Relaxed structures from a DFT study of Ta on Si's site at the Si core of the Frank partial of vacancy type in SiC (P63mc)

They can include metastable forms and reference structures, such as a clean host or a free molecule. Learned potentials proposed many of the starting structures, and made any amorphous part.

The defect in the dipole's cell (C360Si359Ta, net moment 1 μB), relaxed in r2SCAN:
720
Lattice="15.9459 -19.0004 0.0069 16.0182 19.0004 0.1043 0 0 12.3107" pbc="T T T"
Si 21.263 -10.889 0.045
Si 19.468 -8.438 0.049
C 14.192 -6.488 0.048
C 21.248 -9.001 0.054
Si 24.795 -8.047 0.068
C 19.473 -6.549 0.07
Si 15.977 -5.93 0.065
Si 21.223 -5.871 0.076
C 16.025 -4.06 0.099
C 21.231 -4.004 0.098
C 10.708 -3.707 0.065
Si 17.786 -3.437 0.103
Si 12.546 -3.336 0.099
Si 22.955 -3.311 0.1
C 17.865 -1.565 0.137
Si 16.126 -0.934 0.15
Si 21.327 -0.903 0.142
C 8.989 2.865 0.117
C 19.491 3.42 0.139
Si 21.253 3.978 0.129
Si 16.031 4.057 0.143
C 10.689 5.606 0.113
Si 7.118 5.745 0.066
C 21.278 5.844 0.099
C 16.01 5.931 0.117
Si 12.459 6.375 0.115
Si 17.772 6.57 0.108
C 7.127 7.654 0.065
C 12.468 8.255 0.095
C 17.769 8.463 0.088
Si 10.66 8.68 0.086
Si 15.994 9.078 0.089
C 10.662 10.567 0.068
C 26.563 -3.325 0.175
C 12.688 -1.51 0.179
Si 10.978 -0.869 0.23
C 16.118 0.931 0.177
C 21.261 0.918 0.24
Si 19.531 1.55 0.186
Si 14.384 1.551 0.197
C 14.292 3.411 0.155
Si 10.733 3.746 0.15
C 11.04 0.919 0.288
Si 9.221 1.024 0.395
Si 6.358 0.23 1.224
C 4.497 -0.357 1.348
C 7.999 -3.318 1.407
C 2.634 -2.901 1.449
Si 4.462 -2.306 1.421
Si 0.8 0.326 1.435
C 25.292 0.456 1.425
C 16.79 -16.751 1.476
C 18.621 -14.2 1.522
C 13.238 -14.037 1.507
Si 15.034 -13.488 1.518
Si 20.408 -13.519 1.549
C 15.043 -11.569 1.545
C 9.732 -11.099 1.522
Si 13.286 -10.822 1.539
C 7.945 -8.388 1.503
Si 11.512 -8.147 1.54
C 6.166 -5.675 1.478
Si 7.971 -5.225 1.463
Si 27.203 0.53 1.523
C 6.351 2.286 1.48
Si 2.669 2.878 1.473
C 20.401 -11.59 1.575
Si 18.607 -10.998 1.563
C 18.596 -9.098 1.581
C 13.265 -8.93 1.555
C 23.923 -8.748 1.603
Si 16.826 -8.458 1.577
Si 22.115 -8.309 1.597
C 16.839 -6.569 1.602
C 22.113 -6.439 1.609
C 11.517 -6.265 1.556
Si 18.602 -5.938 1.612
Si 13.336 -5.832 1.59
Si 23.859 -5.714 1.61
C 18.634 -4.066 1.638
C 13.394 -3.983 1.634
C 23.843 -3.892 1.612
Si 15.177 -3.417 1.643
Si 20.378 -3.403 1.644
Si 9.817 -3.011 1.607
C 29.138 -2.927 1.591
Si 24.218 -1.077 1.576
C 30.91 -0.303 1.554
C 27.375 2.521 1.577
Si 29.193 3.027 1.586
Si 8.039 3.308 1.631
Si 23.88 3.798 1.589
C 8.03 5.219 1.617
C 23.935 5.647 1.598
C 18.642 5.931 1.65
Si 25.756 6.002 1.609
Si 9.778 6.097 1.644
Si 20.418 6.503 1.637
C 9.797 7.982 1.627
Si 7.981 8.372 1.606
C 15.124 8.423 1.631
C 20.419 8.388 1.62
Si 23.995 8.721 1.612
Si 13.332 8.94 1.63
Si 18.658 9.075 1.623
C 13.321 10.842 1.609
C 18.643 10.975 1.606
Si 11.513 11.294 1.608
Si 22.203 11.414 1.603
Si 16.861 11.633 1.605
C 11.499 13.211 1.6
C 16.845 13.556 1.587
Si 13.226 14.092 1.59
Si 18.643 14.173 1.579
Si 14.995 16.761 1.571
Si 25.489 -2.956 1.651
C 15.272 -1.554 1.687
C 20.476 -1.546 1.673
Si 13.546 -0.914 1.716
Si 18.719 -0.934 1.68
C 13.563 0.927 1.746
C 18.686 0.928 1.721
Si 16.953 1.563 1.713
C 11.678 3.323 1.701
C 16.894 3.439 1.684
C 22.096 3.354 1.672
Si 13.409 3.99 1.69
Si 18.643 4.054 1.675
C 13.372 5.842 1.658
Si 15.127 6.536 1.652
C 9.948 -1.179 1.798
Si 11.825 1.508 1.801
Si 22.183 1.5 1.81
C 8.763 -0.069 2.043
C 7.284 -0.56 2.611
Si 7.183 -2.511 2.901
Si 3.572 0.306 2.921
Si 24.48 1.27 2.916
C 14.048 -16.691 3.016
Si 15.878 -16.097 3.021
Si 8.847 -7.85 3.042
C 8.832 -5.95 3.02
Si 5.315 -4.948 3.009
C 5.349 -3.004 2.97
C 1.727 -0.324 2.962
C 3.591 2.238 3.003
Si 5.407 2.908 3.028
C 15.917 -14.172 3.052
Si 17.715 -13.556 3.065
Si 12.384 -13.297 3.051
C 17.718 -11.637 3.095
C 12.386 -11.383 3.073
Si 15.942 -10.97 3.089
Si 21.263 -10.887 3.122
Si 10.637 -10.57 3.064
C 15.934 -9.074 3.109
C 21.25 -8.998 3.13
C 10.6 -8.678 3.072
Si 14.176 -8.366 3.101
Si 19.47 -8.436 3.126
Si 24.798 -8.043 3.144
C 14.192 -6.488 3.126
C 19.476 -6.548 3.147
C 24.8 -6.17 3.143
Si 15.976 -5.93 3.143
Si 10.659 -5.572 3.095
Si 26.522 -5.266 3.146
C 10.707 -3.707 3.143
Si 22.98 -3.313 3.15
Si 28.171 -2.324 3.12
C 23.145 -1.422 3.128
C 28.079 -0.271 3.074
Si 29.972 0.357 3.093
C 24.705 3.096 3.109
Si 26.547 3.324 3.124
C 5.385 4.871 3.08
C 26.606 5.248 3.145
Si 7.118 5.745 3.144
Si 23.076 6.327 3.145
C 7.127 7.654 3.143
C 23.078 8.203 3.149
C 10.663 10.561 3.146
C 21.305 10.845 3.144
C 15.976 10.981 3.148
Si 14.178 11.552 3.145
Si 19.541 11.585 3.142
C 14.152 13.494 3.129
C 19.531 13.506 3.122
Si 15.936 14.188 3.124
C 15.918 16.117 3.108
Si 17.739 16.752 3.092
Si 21.229 -5.867 3.152
C 16.023 -4.06 3.177
C 21.245 -4.001 3.169
Si 17.784 -3.437 3.182
Si 12.545 -3.336 3.176
C 26.499 -3.336 3.157
C 17.864 -1.565 3.215
Si 16.125 -0.933 3.227
Si 21.347 -0.906 3.214
C 8.989 2.865 3.195
C 14.292 3.411 3.232
C 19.491 3.421 3.217
Si 10.733 3.746 3.228
Si 21.252 3.981 3.207
Si 16.032 4.057 3.22
C 10.689 5.606 3.191
C 21.278 5.846 3.178
C 16.011 5.931 3.194
Si 12.459 6.375 3.193
Si 17.773 6.57 3.186
C 12.469 8.254 3.172
C 17.77 8.463 3.165
Si 10.661 8.679 3.164
Si 21.323 8.953 3.155
Si 15.994 9.077 3.166
C 12.688 -1.51 3.256
Si 10.978 -0.869 3.308
C 16.118 0.931 3.253
C 21.264 0.918 3.322
Si 19.534 1.55 3.266
Si 14.385 1.551 3.274
C 11.04 0.919 3.365
Si 9.221 1.024 3.472
Si 6.358 0.23 4.301
C 4.498 -0.357 4.426
Si 7.971 -5.225 4.541
C 7.999 -3.318 4.484
C 2.637 -2.902 4.526
Si 4.463 -2.306 4.498
Si 0.797 0.325 4.512
C 25.275 0.459 4.497
C 16.788 -16.753 4.553
C 18.62 -14.2 4.6
C 13.237 -14.037 4.585
Si 15.033 -13.488 4.595
Si 20.408 -13.519 4.626
C 15.043 -11.57 4.622
C 9.732 -11.099 4.599
Si 18.607 -10.997 4.64
Si 13.286 -10.823 4.616
C 13.265 -8.93 4.633
C 7.945 -8.387 4.581
Si 11.512 -8.147 4.617
C 11.517 -6.265 4.634
C 6.166 -5.675 4.555
Si 24.22 -1.088 4.638
C 30.904 -0.306 4.631
Si 27.192 0.53 4.595
C 6.352 2.286 4.558
Si 2.668 2.878 4.55
Si 14.984 16.757 4.642
C 20.401 -11.589 4.652
C 18.596 -9.097 4.658
C 23.924 -8.748 4.68
Si 16.827 -8.457 4.654
Si 22.116 -8.307 4.673
C 16.84 -6.568 4.679
C 22.115 -6.439 4.686
Si 18.604 -5.937 4.688
Si 13.335 -5.832 4.667
Si 23.862 -5.712 4.681
C 18.639 -4.065 4.713
C 13.393 -3.983 4.711
C 23.84 -3.893 4.681
Si 15.175 -3.417 4.721
Si 20.387 -3.403 4.713
Si 9.817 -3.011 4.685
Si 25.488 -2.967 4.676
C 29.121 -2.933 4.655
C 20.48 -1.545 4.745
C 27.372 2.52 4.654
Si 29.191 3.026 4.663
Si 8.039 3.307 4.708
Si 23.88 3.794 4.664
C 8.03 5.219 4.695
C 23.935 5.645 4.674
C 13.372 5.842 4.736
C 18.641 5.931 4.727
Si 25.755 6.001 4.687
Si 9.777 6.096 4.722
Si 15.127 6.536 4.73
Si 20.418 6.504 4.715
C 9.797 7.981 4.705
Si 7.982 8.373 4.683
C 15.124 8.423 4.709
C 20.419 8.389 4.698
Si 23.995 8.722 4.689
Si 13.331 8.94 4.707
Si 18.658 9.075 4.7
C 13.321 10.841 4.687
C 18.644 10.975 4.684
Si 11.513 11.297 4.682
Si 22.203 11.414 4.68
Si 16.862 11.632 4.683
C 11.5 13.212 4.672
C 16.846 13.555 4.664
Si 13.223 14.09 4.665
Si 18.644 14.173 4.657
C 15.27 -1.553 4.764
Si 13.545 -0.914 4.793
Si 18.722 -0.934 4.755
C 13.563 0.928 4.824
C 18.684 0.928 4.797
Si 16.951 1.563 4.79
C 11.678 3.323 4.778
C 16.893 3.439 4.761
C 22.094 3.356 4.75
Si 13.409 3.99 4.767
Si 18.642 4.054 4.753
C 9.949 -1.179 4.876
Si 11.825 1.508 4.878
Si 22.171 1.503 4.899
C 8.763 -0.069 5.121
C 7.284 -0.56 5.689
C 5.349 -3.004 6.048
Si 7.183 -2.511 5.979
C 1.727 -0.324 6.038
Si 3.572 0.306 5.998
Si 24.468 1.272 5.99
C 14.047 -16.691 6.093
Si 15.878 -16.097 6.098
C 15.917 -14.172 6.129
Si 17.715 -13.556 6.142
Si 12.384 -13.298 6.128
Si 10.637 -10.57 6.141
Si 8.847 -7.85 6.12
C 8.832 -5.95 6.098
Si 5.315 -4.948 6.087
C 28.072 -0.27 6.149
C 3.591 2.238 6.08
Si 5.407 2.908 6.105
C 17.718 -11.637 6.172
C 12.385 -11.384 6.151
Si 15.942 -10.97 6.166
Si 21.263 -10.887 6.199
C 15.934 -9.074 6.186
C 21.25 -8.997 6.207
C 10.6 -8.678 6.15
Si 14.176 -8.366 6.179
Si 19.47 -8.436 6.203
Si 24.798 -8.042 6.219
C 14.192 -6.488 6.203
C 19.476 -6.548 6.224
C 24.8 -6.17 6.219
Si 15.976 -5.93 6.22
Si 21.229 -5.867 6.226
Si 10.659 -5.572 6.172
Si 26.522 -5.266 6.211
C 21.245 -4.001 6.244
C 10.707 -3.707 6.22
Si 22.98 -3.312 6.212
C 26.498 -3.335 6.191
Si 28.17 -2.323 6.184
C 23.143 -1.421 6.196
Si 29.969 0.357 6.168
C 24.703 3.096 6.185
Si 26.545 3.323 6.2
C 5.385 4.871 6.158
C 26.605 5.247 6.223
Si 7.118 5.745 6.221
Si 23.076 6.326 6.222
C 7.127 7.654 6.22
C 23.078 8.203 6.227
C 17.77 8.463 6.243
Si 10.661 8.679 6.241
Si 21.323 8.953 6.233
Si 15.994 9.077 6.244
C 10.663 10.562 6.221
C 21.305 10.845 6.222
C 15.976 10.982 6.225
Si 14.178 11.552 6.222
Si 19.541 11.585 6.219
C 14.152 13.494 6.205
C 19.531 13.506 6.2
Si 15.936 14.188 6.2
C 15.918 16.117 6.178
Si 17.739 16.752 6.166
C 16.023 -4.06 6.253
Si 17.784 -3.437 6.255
Si 12.545 -3.335 6.254
C 17.863 -1.565 6.289
C 12.688 -1.51 6.335
Si 16.125 -0.933 6.303
Si 21.344 -0.906 6.285
C 16.116 0.931 6.33
Si 19.526 1.55 6.344
C 8.989 2.865 6.273
C 14.291 3.411 6.31
C 19.489 3.422 6.295
Si 10.733 3.746 6.306
Si 21.25 3.983 6.286
Si 16.031 4.057 6.298
C 10.689 5.606 6.269
C 21.277 5.848 6.256
C 16.01 5.931 6.272
Si 12.459 6.375 6.27
Si 17.772 6.57 6.264
C 12.469 8.254 6.25
Si 10.978 -0.869 6.385
C 11.04 0.92 6.443
C 21.253 0.917 6.402
Si 14.383 1.551 6.351
Si 9.221 1.024 6.55
Si 6.358 0.23 7.379
C 4.497 -0.357 7.503
C 16.789 -16.751 7.63
C 6.166 -5.675 7.633
Si 7.971 -5.225 7.619
C 7.999 -3.318 7.562
C 2.634 -2.902 7.604
Si 4.462 -2.306 7.576
Si 0.799 0.326 7.588
C 25.269 0.465 7.579
C 6.351 2.286 7.635
Si 2.669 2.878 7.628
C 18.621 -14.2 7.677
C 13.237 -14.037 7.663
Si 15.034 -13.488 7.672
Si 20.408 -13.519 7.703
C 15.043 -11.57 7.7
C 20.401 -11.59 7.729
C 9.732 -11.099 7.677
Si 18.607 -10.998 7.717
Si 13.286 -10.822 7.694
C 18.596 -9.098 7.735
C 13.265 -8.93 7.711
Si 16.826 -8.458 7.731
C 7.945 -8.388 7.658
Si 22.115 -8.309 7.75
Si 11.512 -8.147 7.695
C 11.517 -6.265 7.711
Si 13.336 -5.832 7.745
Si 25.488 -2.954 7.702
C 29.139 -2.927 7.717
Si 24.213 -1.075 7.703
C 30.907 -0.303 7.706
Si 27.191 0.533 7.671
C 27.372 2.52 7.732
Si 29.191 3.027 7.74
Si 23.878 3.796 7.74
C 11.499 13.21 7.742
C 16.845 13.556 7.742
Si 13.226 14.092 7.739
Si 18.643 14.173 7.734
Si 14.995 16.76 7.711
C 23.923 -8.748 7.756
C 16.838 -6.569 7.756
C 22.113 -6.439 7.763
Si 18.601 -5.938 7.764
Si 23.859 -5.712 7.753
C 18.634 -4.067 7.788
C 13.394 -3.983 7.789
C 23.842 -3.89 7.751
Si 15.177 -3.417 7.798
Si 20.377 -3.404 7.782
Si 9.817 -3.011 7.763
C 15.272 -1.553 7.842
C 20.473 -1.548 7.816
Si 18.716 -0.934 7.83
Si 8.039 3.308 7.786
C 16.892 3.44 7.839
C 22.093 3.356 7.826
Si 13.409 3.991 7.845
Si 18.64 4.055 7.831
C 8.03 5.219 7.772
C 23.934 5.646 7.752
C 13.372 5.843 7.814
C 18.641 5.931 7.805
Si 25.755 6.001 7.764
Si 9.778 6.097 7.8
Si 15.127 6.536 7.808
Si 20.418 6.504 7.793
C 9.797 7.982 7.783
Si 7.981 8.372 7.76
C 15.124 8.423 7.787
C 20.419 8.389 7.776
Si 23.995 8.721 7.767
Si 13.332 8.94 7.785
Si 18.658 9.075 7.778
C 13.321 10.842 7.764
C 18.643 10.975 7.762
Si 11.513 11.294 7.755
Si 22.203 11.414 7.758
Si 16.861 11.633 7.76
Si 13.546 -0.914 7.871
C 13.563 0.928 7.902
C 18.677 0.928 7.874
Si 16.947 1.563 7.867
C 11.678 3.323 7.856
C 9.949 -1.179 7.954
Si 11.825 1.508 7.956
Si 22.166 1.502 7.97
C 8.763 -0.069 8.199
C 7.283 -0.56 8.766
C 5.349 -3.003 9.125
Si 7.182 -2.511 9.057
C 1.727 -0.323 9.116
Si 3.572 0.306 9.076
Si 24.461 1.283 9.073
C 14.05 -16.689 9.17
Si 15.88 -16.096 9.175
C 15.918 -14.171 9.207
Si 17.715 -13.556 9.22
Si 12.384 -13.297 9.206
C 17.718 -11.637 9.25
C 12.386 -11.383 9.229
Si 15.942 -10.97 9.244
Si 10.637 -10.57 9.219
C 10.6 -8.678 9.228
Si 8.847 -7.85 9.197
C 8.832 -5.95 9.175
Si 10.66 -5.572 9.25
Si 5.315 -4.948 9.165
C 26.568 -3.325 9.17
Si 28.215 -2.302 9.245
C 28.085 -0.265 9.223
Si 29.978 0.362 9.245
C 3.591 2.238 9.158
Si 5.407 2.908 9.183
C 5.385 4.872 9.235
Si 17.738 16.752 9.245
Si 21.263 -10.889 9.276
C 15.934 -9.074 9.264
C 21.248 -9.001 9.282
Si 14.176 -8.366 9.256
Si 19.468 -8.437 9.28
Si 24.795 -8.047 9.294
C 14.192 -6.488 9.281
C 19.473 -6.549 9.3
C 24.791 -6.169 9.297
Si 15.977 -5.93 9.298
Si 21.224 -5.871 9.301
Si 26.524 -5.283 9.283
C 16.024 -4.06 9.332
C 21.232 -4.003 9.315
C 10.708 -3.707 9.298
Si 17.786 -3.437 9.335
Si 12.546 -3.335 9.332
Si 22.955 -3.306 9.263
C 23.128 -1.416 9.257
C 24.705 3.103 9.261
Si 26.546 3.324 9.277
C 26.606 5.248 9.301
C 10.689 5.606 9.347
Si 7.118 5.745 9.299
C 21.277 5.846 9.334
C 16.01 5.931 9.35
Si 23.076 6.325 9.3
Si 12.459 6.375 9.348
Si 17.772 6.57 9.342
C 7.127 7.654 9.297
C 23.078 8.202 9.305
C 12.468 8.255 9.328
C 17.769 8.464 9.321
Si 10.66 8.68 9.319
Si 21.323 8.953 9.311
Si 15.994 9.078 9.322
C 10.662 10.567 9.299
C 21.305 10.845 9.299
C 15.975 10.983 9.303
Si 14.177 11.554 9.299
Si 19.541 11.585 9.297
C 14.15 13.498 9.283
C 19.531 13.506 9.277
Si 15.935 14.19 9.278
C 15.913 16.119 9.258
C 17.865 -1.565 9.368
C 12.688 -1.51 9.412
Si 16.126 -0.933 9.382
Si 21.32 -0.902 9.355
C 16.116 0.931 9.409
Si 14.383 1.551 9.43
Si 19.52 1.551 9.419
C 8.989 2.866 9.351
C 14.291 3.411 9.388
C 19.489 3.422 9.372
Si 10.733 3.746 9.383
Si 21.251 3.981 9.363
Si 16.031 4.057 9.376
Si 10.978 -0.869 9.463
C 11.04 0.92 9.521
C 21.242 0.917 9.471
Si 9.222 1.024 9.628
Si 6.358 0.23 10.457
C 7.999 -3.318 10.64
C 4.497 -0.357 10.581
C 16.79 -16.751 10.708
C 13.238 -14.036 10.74
C 7.945 -8.388 10.736
C 6.166 -5.675 10.711
Si 7.971 -5.225 10.696
C 2.634 -2.901 10.682
Si 4.462 -2.306 10.654
Si 0.8 0.327 10.666
C 25.287 0.487 10.66
C 6.351 2.286 10.713
Si 2.669 2.878 10.705
C 18.621 -14.2 10.755
Si 15.035 -13.487 10.75
Si 20.408 -13.519 10.781
C 15.043 -11.569 10.777
C 20.401 -11.589 10.807
C 9.732 -11.099 10.755
Si 18.607 -10.998 10.795
Si 13.286 -10.822 10.771
C 18.596 -9.098 10.813
C 13.265 -8.93 10.788
C 23.921 -8.747 10.835
Si 16.826 -8.458 10.809
Si 22.108 -8.319 10.828
Si 11.512 -8.147 10.773
C 16.839 -6.569 10.834
C 22.098 -6.454 10.842
C 11.518 -6.265 10.789
Si 18.602 -5.938 10.843
Si 13.336 -5.832 10.822
Si 23.838 -5.752 10.836
C 23.728 -3.936 10.837
Si 9.817 -3.011 10.84
Ta 25.487 -2.985 10.827
C 29.122 -2.925 10.81
Si 24.095 -0.941 10.799
C 30.908 -0.302 10.785
Si 27.207 0.534 10.753
C 27.376 2.521 10.81
Si 29.194 3.029 10.819
Si 23.881 3.794 10.818
C 23.935 5.644 10.831
Si 25.756 6.001 10.842
Si 7.981 8.371 10.839
Si 23.995 8.721 10.845
C 13.319 10.845 10.842
C 18.643 10.976 10.839
Si 11.512 11.298 10.837
Si 22.203 11.414 10.836
Si 16.861 11.633 10.838
C 11.498 13.226 10.827
C 16.844 13.556 10.82
Si 13.227 14.096 10.82
Si 18.643 14.174 10.812
Si 14.991 16.761 10.797
C 18.638 -4.066 10.869
C 13.394 -3.983 10.867
Si 15.177 -3.417 10.876
Si 20.382 -3.403 10.869
C 15.272 -1.553 10.92
C 20.481 -1.546 10.901
Si 13.546 -0.914 10.949
Si 18.719 -0.934 10.911
Si 16.949 1.563 10.946
Si 8.039 3.308 10.864
C 11.678 3.323 10.934
C 22.098 3.349 10.902
C 16.893 3.439 10.917
Si 13.409 3.991 10.923
Si 18.641 4.054 10.909
C 8.03 5.219 10.85
C 13.372 5.843 10.891
C 18.641 5.931 10.883
Si 9.778 6.097 10.877
Si 15.127 6.537 10.885
Si 20.418 6.503 10.871
C 9.797 7.983 10.86
C 15.123 8.424 10.865
C 20.419 8.388 10.853
Si 13.33 8.942 10.863
Si 18.658 9.075 10.856
C 9.949 -1.179 11.031
C 13.563 0.927 10.98
C 18.681 0.927 10.954
Si 11.825 1.508 11.034
Si 22.172 1.491 11.031
C 8.763 -0.069 11.276
C 7.283 -0.56 11.844
Si 7.182 -2.511 12.134
C 14.051 -16.689 12.249
Si 5.315 -4.948 12.242
C 5.349 -3.003 12.203
C 1.727 -0.323 12.194
Si 3.572 0.306 12.154
Si 24.489 1.281 12.179
C 3.591 2.238 12.236
Si 15.881 -16.096 12.254
C 15.918 -14.171 12.285
Si 17.716 -13.556 12.298
Si 12.385 -13.296 12.284
C 17.718 -11.637 12.327
C 12.386 -11.383 12.306
Si 15.942 -10.97 12.322
Si 10.638 -10.57 12.296
C 15.934 -9.074 12.342
C 10.6 -8.678 12.305
Si 14.176 -8.366 12.334
Si 8.847 -7.85 12.275
C 8.832 -5.95 12.253
Si 10.66 -5.572 12.328
C 28.091 -0.264 12.309
Si 29.981 0.362 12.326
Si 5.407 2.908 12.261
C 24.706 3.104 12.345
C 5.385 4.872 12.313
C 15.913 16.119 12.338
Si 17.738 16.752 12.323
C 24.79 -6.17 12.374
Si 26.523 -5.284 12.384
Si 28.214 -2.302 12.367
C 23.132 -1.424 12.382
Si 26.549 3.325 12.357
C 26.607 5.249 12.378
Si 23.077 6.325 12.378
C 23.078 8.202 12.382
Si 21.323 8.953 12.388
C 21.305 10.845 12.377
C 15.975 10.983 12.381
Si 14.177 11.554 12.378
Si 19.541 11.585 12.375
C 14.15 13.498 12.361
C 19.531 13.506 12.355
Si 15.935 14.19 12.356
